Simulation summary

Calculations on the (11-20) surface of ZnInF6 (R-3) (10.5 Å film) with PBEsol yield an electron work function of 9.92 eV.
With HSE06, we obtain for YRuP (P-62m, No. 189) a DOS within ~0.4 eV of EF of 0.215 states/eV per atom.
Calculations on CdCoC2O6 (R-3, No. 148) with optPBE-vdW yield a maximum atom-resolved spin moment of 2.601 μ_B.
Calculations on Co substituting for Pd in RuPdP (F-43m) (1 in 8) with PET-OMat-S (machine-learned potential) yield an energy of substitution of 0.10 eV.
Calculations on KSrBr3 (R-3, No. 148) with MS1 (remark: doubtful: it includes the strain energy of another functional's geometry) yield an E_f of -2.18 eV/atom.
Calculations on ordered Zr0.5Ti1.5VC3 (C2/m, No. 12) with r2SCAN yield a lattice parameter a of 10.17 Å, a b lattice parameter of 3.066 Å and a c-axis lattice parameter of 8.685 Å.
With PBEsol, we obtain for nickel substituting for cobalt in TiCoSi (P-62m, No. 189) (1 in 9) an energy of substitution of -0.03 eV.
Calculations on hydrogen substituting for oxygen (site 3 of 6) in δ′-SrSiO3 (1 in 24) with vdW-DF-cx (remark: doubtful: it includes the strain energy of another functional's geometry) yield an energy of substitution of 6.82 eV.